First-principles data

[PBE] Ag1 Br1 Cl3 Li3 (space group I4mm, no. 107): average volume per atom = 20.4 Å³/atom
[PBE] Al2 O6 Ti1 Y1 (space group P-3m1, no. 164), under +2.25% shear between [1-100] and [0001]: net magnetization = 0.10 μB per atom
[PBE] Cd1 Ge1 I6, two-dimensional crystal: E_vac − E_CBM = 5.66 eV
[PBE] Al1 Ga2 P4 Tl1 (space group Pm, no. 6): avg. NN distance at the Tl site (4 neighbors) = 2.579 Å